atomic C on the stepped Mo(321) surface, C at its most stable site, 1.8 atoms/nm² | rev-vdW-DF2 | largest displacement of a host atom 0.28 Å | strain energy of the host lattice 0.43 eV
the Σ7 (321)[-111] symmetric tilt grain boundary in fcc Al | r2SCAN | radius of the largest interstitial hole, to the nearest nucleus 2.24 Å
lead substituted on the hafnium site at the 180° domain wall on (010) in ferroelectric Pca2_1 Hf0.5Zr0.5O2, tetragonal mode flipped at the wall with zero polar-layer shift (local Pbca stacking), (001)-layered cations, defect charge 0, located at (0, 0, 0) of the nonpolar prototype cell, areal defect density 1/(53 Å²) | LDA on r²SCAN+rVV10 geometries (remark: not checked against measurements) | binding energy to the wall (positive if they attract) 0.012 eV | size of its energy difference between the two domains 0.001 eV
La-Ni-In compound La2Ni2In [P4/mbm], cell and coordinates from the r²SCAN meta-GGA | r²SCAN + Boltzmann transport with a constant mean free path (remark: this method missed its lab check; the mean Hall coefficient's sign depends on the scattering that is assumed) | ordinary weak-field Hall coefficient at 295 K (negative if electron-like) (field along a) 2.45 ×10⁻¹⁰ m³/C | ordinary weak-field Hall coefficient at 295 K (negative if electron-like) (field along c) 1.10 ×10⁻¹⁰ m³/C | ordinary weak-field Hall coefficient at 295 K (negative if electron-like) (averaged over directions) 2.00 ×10⁻¹⁰ m³/C
β-Si3N4(0001) with 6.0 F and 6.0 NH per nm², C atom (in C4H12HfO4; bonded to 3 H and O; C-O 1.45 Å) of reacted Hf(OMe)4 (turned into C4H12FHfO4 (with F from the slab, on Si)), coverage 0.67 per nm² | r²SCAN on r²SCAN+rVV10 geometries (remark: other products may be lower) | Bader charge of C (ground state) 0.40 e | Bader charge of C (with the core hole, counting its charge) -0.61 e | adsorbate's gain of Bader electrons with the core hole (which overstates the charge transfer) 0.13
OSG (SiCOH) with two methyl groups per three Si atoms (modeled as Si27C18O45H54), reaction Si-CH3 + HF → Si-F + CH4 of one molecule with one Si-CH3 bond, attack at the Si of one SiO3C1 unit, 1.83 Å bond picked for low saddle-point energy, leaving C attached to 3 H and 1 Si at 110°, 111° and 113° to this bond | r²SCAN+rVV10 (remark: the glass is a bond-switching model) | zero-point correction to the energy of the molecule beside the bond before it reacts (relative to the free gas and the empty glass) 0.08 eV | zero-point correction to the transition-state energy (relative to the free gas and the empty glass) -0.03 eV | zero-point correction to the reaction energy (from the free gas and the empty glass, with the by-product removed to the gas) 0.04 eV
indium gallium zinc oxide (InGaZnO4) [P2/m], oxygen-silicon pair (O_i–Si_Ga), Ga and Zn ordered in rows, charge 0, spin 1/2, about C1 symmetry, nucleus: O with 1 Si at 1.70 Å and 1 Ga at 1.83 Å, 2.02 Å from the atom with the most spin | HSE06 (remark: this charge is never the stable one) | net p spin on the atom (in its PAW sphere) 0.367 electrons
La4Pb3 [I-43d], r2SCAN structure | HSE06 (remark: its Fermi surface is small, so slight doping could change this greatly; it has a gap, or nearly one, in some functional, so may be no metal) | mean Fermi velocity 4.24 ×10⁵ m/s
gas-phase ligand-exchange reaction MoO2Br2 + Al(CH3)3 → MoO2(CH3)Br + Al(CH3)2Br | ωB97X-D3(BJ) | Mo-Br distance (reacting bond in the first reactant) 2.38 Å | Mo-Br Mayer bond order (reacting bond in the first reactant) 1.03 | Hirshfeld charge on the Mo in the first reactant 0.83 e | Al-C distance (reacting bond in the second reactant) 1.96 Å | Al-C Mayer bond order (reacting bond in the second reactant) 1.05 | Hirshfeld charge on the Al in the second reactant 0.59 e
a shorted capacitor of polar (Pca21) Hf0.5Zr0.5O2 (001) between Ta-ended TaN(111) electrodes, 8 cation planes thick, ordered alloy, rock-salt TaN strained to fit the film, abrupt single-domain model, polarization counted from cubic fluorite | r²SCAN+rVV10 (remark: the same calculation in HSE06 missed its lab check; an electrode reconstructed) | electron barrier (interface that the polarization points away from) 1.08 eV | electron barrier (interface that the polarization points toward) 1.73 eV | hole barrier (interface that the polarization points away from) 3.55 eV | hole barrier (interface that the polarization points toward) 2.90 eV
the reaction CH3N(CH)NH2* → CH3NCH* + NH2* on Rh(111) | optB88-vdW//rev-vdW-DF2 (remark: not checked against measurements) | reaction energy (each species adsorbed separately) -1.32 eV
the reactant complex of the gas-phase reaction Si(CH3)3(NHSi(CH3)3) + Si(NH2)(OSiH3)3 → Si(CH3)3(NHSi(OSiH3)3) + Si(CH3)3(NH2), singlet; second reactant: a molecular model of an amino group on oxide; surface modeled: silicon oxynitride | ωB97X-D3(BJ) | entropy at 298 K and 1 bar relative to the separated reactants -208.9 J/(mol K) | total Hirshfeld charge on the first reactant's atoms 0.03 e